Within DFT (r2SCAN), NaInP [C2/m] is found to have a bulk modulus B_0 of 35 GPa.

Within r²SCAN+U, Ni2PdO4 [Cmmm] is found to have a bulk modulus B_0 of 144 GPa.

Within DFT (r2SCAN), Zn₃BeSi₂O₈ [R3, rhombohedral] is found to have a bulk modulus B_0 of 145 GPa.

TaIr3B4 [P63/m] was studied in DFT (r2SCAN), where its bulk modulus B_0 equals 287 GPa.

BeGeN2 [P41212] was studied in DFT (r2SCAN), where its bulk modulus B_0 equals 196 GPa.

RbK3PbGe3 [P-43n] was studied in DFT (r2SCAN), where its bulk modulus B_0 equals 14 GPa.

Within r²SCAN+rVV10, Os₃P₃Te₂Se [P2₁/c, monoclinic] is found to have a bulk modulus B_0 of 168 GPa.

Within DFT (r2SCAN), W₄FeB₄ [Amm2, orthorhombic] is found to have a bulk modulus B_0 of 342 GPa.

Within DFT (r2SCAN), β-ZrNBr is found to have a bulk modulus B_0 of 37 GPa.

Within DFT (r2SCAN), LiCu₂O₃ [I-4m2, tetragonal] is found to have a bulk modulus B_0 of 126 GPa.

Within r²SCAN+U, ZnMo₂O₄ [Pnma, orthorhombic] is found to have a bulk modulus B_0 of 172 GPa.

Within r²SCAN+rVV10, Au₂SbAsTe₂ [Cc, monoclinic] is found to have a bulk modulus B_0 of 38 GPa.

MoO3 [R3] was studied in r²SCAN+rVV10, where its bulk modulus B_0 equals 77 GPa.

SrLu₂O₄ [Cmcm, orthorhombic] was studied in DFT (r2SCAN), where its bulk modulus B_0 equals 139 GPa.

RuAl₃ [I4/mmm, tetragonal] was studied in DFT (r2SCAN), where its bulk modulus B_0 equals 161 GPa.

Within DFT (r2SCAN), ScW2C3 [R-3m] is found to have a bulk modulus B_0 of 308 GPa.

K₂BiTi₂NbO₉ [Pmm2, orthorhombic] was studied in DFT (r2SCAN), where its bulk modulus B_0 equals 92 GPa.

Ni2In2GaSnO8 [Cm] was studied in DFT (r2SCAN), where its bulk modulus B_0 equals 164 GPa.

ordered In₀.₅Al₀.₅Sb [I-42d, tetragonal] was studied in r²SCAN+rVV10, where its bulk modulus B_0 equals 52 GPa.

Within DFT (r2SCAN), Ir₇Pt₉BeSi₇ [R3m, rhombohedral] is found to have a bulk modulus B_0 of 250 GPa.

Ti₃Mo₄C₇ [R3, rhombohedral] was studied in DFT (r2SCAN), where its bulk modulus B_0 equals 304 GPa.

CoGa4N5 [P3m1] was studied in DFT-PBEsol, where its bulk modulus B_0 equals 201 GPa.

CdBe₄Te₅ [P-4m2, tetragonal] was studied in r²SCAN+rVV10, where its bulk modulus B_0 equals 56 GPa.

SnGeSiO₆ [P312, trigonal] was studied in DFT (r2SCAN), where its bulk modulus B_0 equals 248 GPa.